GGA-PBE predicts that Pb$_{2}$AlNbO$_{6}$ (P4/mmm) (+2% [110] uniaxial strain) has an average Poisson strain of -0.531 %.
PBE+D3(BJ) gives ordered TiSnS$_{3.5}$Se$_{0.5}$ (P3m1) (+1.2% [1$\bar{1}$00] uniaxial strain) an average Poisson strain of -0.258 %.
PBE+D3(BJ) predicts that Mo2Se3Te (P3m1) (-1% uniaxial strain along [11-20]) has an average Poisson strain of 0.185 %.
GGA-PBEsol predicts that Co$_{2}$PdPtNi$_{2}$ (P3m1) (+1.6% [0001] uniaxial strain) has an average Poisson strain of -0.362 %.
GGA-PBE predicts that Mg$_{2}$TiSiO$_{6}$ (R3) (-1% [1$\bar{1}$00] uniaxial strain) has an average Poisson strain of 0.282 %.
GGA-PBE gives NiAs-type SnCu (P6$_{3}$/mmc) (+0.75% [0001] uniaxial strain) an average Poisson strain of -0.171 %.
GGA-PBEsol predicts that KMgScN$_{2}$ (P$\bar{4}$m2) (+1.6% [001] uniaxial strain) has an average Poisson strain of -0.073 %.
GGA-PBE predicts that Pt$_{6}$InBi (P4/mmm) (-0.75% [001] uniaxial strain) has an average Poisson strain of 0.315 %.
r²SCAN gives SnHgSeTe (Pmm2) (+4.5% [010] uniaxial strain) an average Poisson strain of -1.623 %.
PBE+D3(BJ) gives ordered MoSSe$_{0.5}$Te$_{0.5}$ (P3m1) (-2% [0001] uniaxial strain) an average Poisson strain of 0.131 %.
PBE+D3(BJ) gives ordered W$_{0.5}$Mo$_{0.5}$S$_{0.5}$Se$_{1.5}$ (P3m1) (-0.8% [11$\bar{2}$0] uniaxial strain) an average Poisson strain of 0.138 %.
GGA-PBE gives cristobalite-type BPO$_{4}$ (-1.5% [110] uniaxial strain) an average Poisson strain of 0.142 %.
GGA-PBEsol predicts that cadmoselite (CdSe) (-2% [0001] uniaxial strain) has an average Poisson strain of 0.651 %.
GGA-PBE gives Cd$_{2}$ZnS$_{2}$Se (P3m1) (+1.2% [11$\bar{2}$0] uniaxial strain) an average Poisson strain of -0.392 %.
GGA-PBEsol predicts that CrTi$_{4}$NbN$_{6}$ (P$\bar{3}$m1) (+1% [0001] uniaxial strain) has an average Poisson strain of -0.275 %.
GGA-PBEsol gives corundum-type Ti2O3 (R-3c) (+1.5% uniaxial strain along [0001]) an average Poisson strain of -0.479 %.
GGA-PBEsol predicts that WC-type MoP (+0.8% [0001] uniaxial strain) has an average Poisson strain of -0.257 %.
GGA-PBEsol predicts that Zn5Ga (P-6m2) (-3% uniaxial strain along [1-100]) has an average Poisson strain of 1.498 %.
GGA-PBEsol predicts that ordered CuIn$_{0.5}$Al$_{0.5}$O$_{2}$ (P$\bar{6}$m2) (+1% [0001] uniaxial strain) has an average Poisson strain of -0.376 %.
GGA-PBEsol gives 39R-SiC (+2.25% [0001] uniaxial strain) an average Poisson strain of -0.191 %.
GGA-PBEsol predicts that Hg5Se4Te (I-4m2) (-2% uniaxial strain along [001]) has an average Poisson strain of 0.842 %.
GGA-PBEsol predicts that ScBiMn$_{2}$O$_{6}$ (R3) (+3.6% [0001] uniaxial strain) has an average Poisson strain of -0.861 %.
r2SCAN+D3(BJ) predicts that HfPtS$_{2}$Se$_{2}$ (P3m1) (+1% [1$\bar{1}$00] uniaxial strain) has an average Poisson strain of -0.267 %.
GGA-PBE predicts that hexagonal MnNiGe (+3% [1$\bar{1}$00] uniaxial strain) has an average Poisson strain of -0.864 %.
GGA-PBE gives ordered HgS$_{0.5}$Se$_{0.5}$ (P3m1) (+0.5% [0001] uniaxial strain) an average Poisson strain of -0.149 %.
GGA-PBE gives CoFeNi$_{2}$ (P4mm) (-1% [001] uniaxial strain) an average Poisson strain of 0.352 %.
GGA-PBE predicts that CSi$_{3}$ (P3m1) (-0.5% [0001] uniaxial strain) has an average Poisson strain of 0.143 %.
PBE+D3(BJ) gives BiSb$_{3}$SeTe$_{5}$ (R3m) (-3% [1$\bar{1}$00] uniaxial strain) an average Poisson strain of 1.029 %.
GGA-PBEsol gives ZrMoC$_{2}$ (P4/mmm) (+2.25% [001] uniaxial strain) an average Poisson strain of -0.360 %.
PBE+D3(BJ) gives trigonal Se (P3221) (-2.25% uniaxial strain along [11-20]) an average Poisson strain of 0.524 %.
GGA-PBEsol predicts that ordered Ge$_{0.75}$Si$_{0.25}$O$_{2}$ (R$\bar{3}$) (+0.8% [1$\bar{1}$00] uniaxial strain) has an average Poisson strain of -0.188 %.
GGA-PBEsol predicts that CuGaS2 (P4/mmm) (+2% uniaxial strain along [001]) has an average Poisson strain of -0.468 %.